Simulation summary

DFT-HSE06 gives a film, in (010) orientation, of In5Ge (about 8 Å thick, with Sn for the outermost In) (remark: doubtful) a density of states within about 0.2 eV of the Fermi level of 0.380 states/eV per atom. DFT-r2SCAN predicts that the SrZn2Ge2(100) surface in P4/nmm (8.7 Å film) has a density of states within about 0.2 eV of the Fermi level of 0.302 states/eV per atom. MS0 gives Ti4CuGa5 in P4/m a density of states within about 0.2 eV of the Fermi level of 0.571 states/eV per atom. DFT-r2SCAN predicts that the (10-11) surface of Ta6Fe7 in R-3m (12.3 Å film) has a density of states within about 0.2 eV of the Fermi level of 0.863 states/eV per atom, a spin polarisation near the Fermi level of 0.71 % and a largest spin moment on one atom of 3.050 μB. r²SCAN+SOC predicts that the Ti5NbAl6(001) surface in Immm (11.9 Å film) has a density of states within about 0.2 eV of the Fermi level of 0.737 states/eV per atom. DFT-r2SCAN gives the Pd2AgZn6(10-10) surface in P-62m (12.8 Å film) a density of states within about 0.2 eV of the Fermi level of 0.304 states/eV per atom. DFT-PBEsol predicts that the TiRh2(010) surface in Pnma (8.2 Å film) has a density of states within about 0.2 eV of the Fermi level of 0.804 states/eV per atom. WC predicts that a film, in (110) orientation, of MgMnRhPt (about 9 Å thick, with Cd for the outermost Mg) has a density of states within about 0.2 eV of the Fermi level of 0.707 states/eV per atom, a spin polarisation near the Fermi level of 36.70 % and a largest spin moment on one atom of 4.032 μB. PBEsol+SOC predicts that Co4Ni3 in Immm has a density of states within about 0.2 eV of the Fermi level of 1.083 states/eV per atom, a largest spin moment on one atom of 1.659 μB and a largest orbital moment on one atom, in size of 0.079 μB. DFT-PBEsol gives the V5Cr4(110) surface in I4/mmm (6.1 Å film) a density of states within about 0.2 eV of the Fermi level of 1.225 states/eV per atom. MS-B86bl predicts that a (110) film of YbIr (about 12 Å thick, with Co for the outermost Ir) (remark: 4f moments left out) has a density of states within about 0.2 eV of the Fermi level of 0.632 states/eV per atom, a spin polarisation near the Fermi level of -36.46 % and a largest spin moment on one atom of 1.939 μB. optB88-vdW gives Pd5Zn4Al in P4/mmm a density of states within about 0.2 eV of the Fermi level of 0.381 states/eV per atom.